| Crystal | Symmetry | System | Method | Result |
|---|---|---|---|---|
| SbAsTe3 | C2/m | point defect S(Sb), 1 in 6 | r2SCAN+D3(BJ) | theoretical E_LUMO − E_HOMO 0.000 eV |
| Bi2STeCl2 | P3m1 | point defect O(Cl) (site 1 of 2), 1 in 8 | HSE06+D3(BJ) | theoretical E_LUMO − E_HOMO 0.000 eV |
| In3Ga3P4Sb2 | Pmm2 | S substituting for P (site 4 of 4), 1 in 8 | DFT-PBEsol | theoretical E_LUMO − E_HOMO 0.000 eV |
| CaPdBN | P4/nmm | S substituting for N, 1 in 8 | vdW-DF-cx | theoretical E_LUMO − E_HOMO 0.000 eV |
| baddeleyite-type TaNO | - | point defect Ge(Ta), 1 in 8 | DFT-HSE06 | theoretical E_LUMO − E_HOMO 1.796 eV; cell spin magnetic moment 1 μB; maximum local spin moment 0.513 μB |
| silver nickel gallium fluoride AgNi2GaF8 | Cmmm | neutral point defect V(F) (2-fold site), 24-atom cell | DFT-HSE06 | theoretical E_LUMO − E_HOMO 1.031 eV; cell spin magnetic moment 7 μB; maximum local spin moment 1.811 μB |
| SnSi2N4 | Cc | neutral Sn vacancy, 28-atom cell | HSE12s | theoretical E_LUMO − E_HOMO 2.009 eV; cell spin magnetic moment 4 μB; maximum local spin moment 0.620 μB |
| herzenbergite (SnS) | - | point defect Ni(Sn), 1 in 16 | DFT-HSE06 | theoretical E_LUMO − E_HOMO 1.190 eV; cell spin magnetic moment 2 μB; maximum local spin moment 1.529 μB |